amorphous HfO₂ surface with an OH density of 6.7 nm⁻², methoxo(methyl)bis(methylcyclopentadienyl)hafnium adsorbed on a full inhibitor layer of butanethiol (bound by BuSH + OH* → C4H9S* + H2O; 3.3 per nm²), less one molecule per cell,, 1.19 nm² cell, gas at 10 Pa by transition-state theory on HSE06-D3(BJ)//r²SCAN+rVV10 (remark: not checked against measurements; one patch of a glass that a learned potential made; with estimated vibrations) -> log10 θeq of the intact molecule at 250 °C, neglecting reactions -6.1
bare (110) face of tungsten, Mo(CO)6 adsorbed on a full inhibitor layer of benzotriazole (bound by benzotriazole → C6H5N3*; 2.0 per nm²), less one molecule per cell,, 1.48 nm² cell, gas at 10 Pa by transition-state theory on optB88-vdW//r²SCAN+rVV10 (remark: not checked against measurements; with estimated vibrations) -> log10 θeq of the intact molecule at 250 °C, neglecting reactions -9.7
amorphous Si₃N₄ with surface densities of 4.3 NH₂ and 4.3 NH per nm², bis(ethylbenzene)molybdenum adsorbed on a full inhibitor layer of acetylacetone (enol) (bound by Hacac + NH2* → C5H7O2* + NH3; 3.4 per nm²), less one molecule per cell,, 1.16 nm² cell, gas at 10 Pa by transition-state theory on rev-vdW-DF2//r²SCAN+rVV10 (remark: not checked against measurements; crowded by its periodic images; one patch of a glass that a learned potential made; the slab has a lower form; with estimated vibrations) -> log10 θeq of the intact molecule at 250 °C, neglecting reactions -7.1
bare (0001) face of ruthenium, HfI4 adsorbed on a full inhibitor layer of butanal (bound by butanal → C4H7O* + ½ H2; 3.8 per nm²), less one molecule per cell,, 1.57 nm² cell, gas at 10 Pa by transition-state theory on rev-vdW-DF2//r²SCAN+rVV10 (remark: not checked against measurements; with estimated vibrations) -> log10 θeq of the intact molecule at 250 °C, neglecting reactions 0.0
bare tetragonal W2N(001), of the β-Mo2N type, (dimethylamino)trimethylsilane adsorbed, 1.46 nm² cell, gas at 10 Pa by transition-state theory on optB88-vdW//r²SCAN+rVV10 (remark: not checked against measurements; its electronic state is in doubt; the slab has a lower form) -> log10 θeq of the intact molecule at 250 °C, neglecting reactions -1.9
amorphous SiO₂ surface with an OH density of 4.1 nm⁻², bis(acetylacetonato)dicarbonylruthenium adsorbed on a full inhibitor layer of bis(dimethylamino)dimethylsilane (bound by SiMe2(NMe2)2 + H* → SiC4H12N* + C2H7N; 2.1 per nm²), less one molecule per cell,, 1.45 nm² cell, gas at 10 Pa by transition-state theory on r²SCAN+rVV10 (remark: not checked against measurements; one patch of a glass that a learned potential made; the reference layer relaxed to a lower form; the slab has a lower form; with estimated vibrations) -> log10 θeq of the intact molecule at 250 °C, neglecting reactions -5.3
amorphous Al₂O₃ surface with an OH density of 7.2 nm⁻², W(CO)6 adsorbed, 1.11 nm² cell, gas at 10 Pa by transition-state theory on optB88-vdW//r²SCAN+rVV10 (remark: not checked against measurements; includes a surface proton's move; one patch of a glass that a learned potential made; the slab has a lower form) -> log10 θeq of the intact molecule at 250 °C, neglecting reactions -6.0
pristine TiN(100), WF6 adsorbed on a full inhibitor layer of butanethiol (bound by BuSH → C4H9S* + ½ H2; 5.6 per nm²), 1.78 nm² cell, gas at 10 Pa by transition-state theory on r²SCAN+rVV10 (remark: not checked against measurements; its electronic state is in doubt; the reference layer relaxed to a lower form; with estimated vibrations) -> log10 θeq of the intact molecule at 400 °C, neglecting reactions -8.9